{"formula": "Na₃InBi₂", "sg": "P2₁/c", "xc": "r2SCAN+rVV10", "band centre from the Fermi level (filled shells, Bi 6p) [eV]": -1.78}
{"formula": "YScTeS", "sg": "R3m", "xc": "r²SCAN", "band centre from the Fermi level (filled shells, Te 5p) [eV]": -4.06, "electrons per atom (filled shells, S 3p)": 4.6, "band centre from the Fermi level (filled shells, S 3p) [eV]": -5.79}
{"formula": "Ca₂In₄Bi₃", "sg": "C2/m", "xc": "r2SCAN+rVV10", "band centre from the Fermi level (filled shells, Bi 6p) [eV]": -2.56}
{"formula": "Y6GeSe2S3", "sg": "C2/m", "xc": "r²SCAN", "band centre from the Fermi level (filled shells, Se 4p) [eV]": -4.92, "electrons per atom (filled shells, S 3p)": 4.7, "band centre from the Fermi level (filled shells, S 3p) [eV]": -5.48}
{"formula": "ScHfSnC", "sg": "P6₃mc", "xc": "r²SCAN", "band centre from the Fermi level (filled shells, Sn 5p) [eV]": -2.84, "electrons per atom (filled shells, C 2p)": 3.4, "band centre from the Fermi level (filled shells, C 2p) [eV]": -3.01}
{"formula": "Ac2MnSbS6", "sg": "P21/c", "xc": "r²SCAN", "band centre from the Fermi level (filled shells, Sb 5s) [eV]": -8.60, "electrons per atom (filled shells, Sb 5p)": 2.3, "electrons per atom (filled shells, S 3p)": 4.7, "band centre from the Fermi level (filled shells, S 3p) [eV]": -2.69}
{"formula": "K₂Pd₂UTe₄", "sg": "C2/m", "xc": "r2SCAN+rVV10", "band centre from the Fermi level (filled shells, U 5f) [eV]": -0.73, "electrons per atom (filled shells, Te 5s)": 1.7, "band centre from the Fermi level (filled shells, Te 5s) [eV]": -11.13, "electrons per atom (filled shells, Te 5p)": 4.5, "band centre from the Fermi level (filled shells, Te 5p) [eV]": -2.74}
{"formula": "UPS", "sg": "P4/nmm", "xc": "r²SCAN", "band centre from the Fermi level (filled shells, S 3p) [eV]": -3.99}
{"formula": "Y₄AsPS₂", "sg": "P2/m", "xc": "r²SCAN", "band centre from the Fermi level (filled shells, P 3p) [eV]": -3.41, "electrons per atom (filled shells, S 3p)": 4.7, "band centre from the Fermi level (filled shells, S 3p) [eV]": -5.24}
{"formula": "InBi", "sg": "P6₃/m", "xc": "r2SCAN+rVV10", "band centre from the Fermi level (filled shells, Bi 6p) [eV]": -2.60}
{"formula": "La2ZnSnBi3", "sg": "P-4m2", "xc": "r2SCAN+rVV10", "band centre from the Fermi level (filled shells, Bi 6p) [eV]": -2.12}
{"formula": "Zr₄GaC₃", "sg": "P6₃/mmc", "xc": "r²SCAN", "band centre from the Fermi level (filled shells, C 2p) [eV]": -2.90}
{"formula": "Th2Cr2C3", "sg": "C2/m", "xc": "r²SCAN", "band centre from the Fermi level (filled shells, C 2p) [eV]": -3.20}
{"formula": "Ca₂InBi₂", "sg": "P6₃/mmc", "xc": "r2SCAN+rVV10", "band centre from the Fermi level (filled shells, Bi 6p) [eV]": -2.16}
{"formula": "La₈As₃PTe₄", "sg": "R3̄m", "xc": "r2SCAN+rVV10", "band centre from the Fermi level (filled shells, Te 5p) [eV]": -3.60}
{"formula": "Zr₂AsPS₂", "sg": "Imm2", "xc": "r²SCAN", "band centre from the Fermi level (filled shells, P 3p) [eV]": -2.97, "electrons per atom (filled shells, S 3p)": 4.6, "band centre from the Fermi level (filled shells, S 3p) [eV]": -3.37}
{"formula": "Na₃Sc₃CrTe₈", "sg": "R3̄m", "xc": "r2SCAN+rVV10", "band centre from the Fermi level (filled shells, Te 5p) [eV]": -2.03}
{"formula": "Y₈CP₃Se₃", "sg": "R3̄m", "xc": "r²SCAN", "band centre from the Fermi level (filled shells, Se 4p) [eV]": -4.65}
{"formula": "Ba₄AlAs₄", "sg": "P4₂/nmc", "xc": "r2SCAN+rVV10", "band centre from the Fermi level (filled shells, As 4p) [eV]": -1.10}
{"formula": "Y₂AsSe", "sg": "I4₁/amd", "xc": "r²SCAN", "band centre from the Fermi level (filled shells, Se 4p) [eV]": -5.04}
{"formula": "KEuAg₂Te₄", "sg": "P4mm", "xc": "r2SCAN+rVV10", "band centre from the Fermi level (filled shells, Eu 4f) [eV]": -0.22, "electrons per atom (filled shells, Te 5s)": 1.8, "band centre from the Fermi level (filled shells, Te 5s) [eV]": -11.27, "electrons per atom (filled shells, Te 5p)": 4.5, "band centre from the Fermi level (filled shells, Te 5p) [eV]": -2.80}
{"formula": "Sc₄Hf₂Sn₃C₃", "sg": "C2/c", "xc": "r²SCAN", "band centre from the Fermi level (filled shells, Sn 5p) [eV]": -2.63, "electrons per atom (filled shells, C 2p)": 3.4, "band centre from the Fermi level (filled shells, C 2p) [eV]": -2.70}
{"formula": "TlCu₄S₃", "sg": "P4/mmm", "xc": "r²SCAN", "band centre from the Fermi level (filled shells, S 3p) [eV]": -4.16}
{"formula": "YbCrSb₃", "sg": "Pbcm", "xc": "r²SCAN", "band centre from the Fermi level (filled shells, Sb 5s) [eV]": -9.53, "electrons per atom (filled shells, Sb 5p)": 3.4, "band centre from the Fermi level (filled shells, Sb 5p) [eV]": -3.05}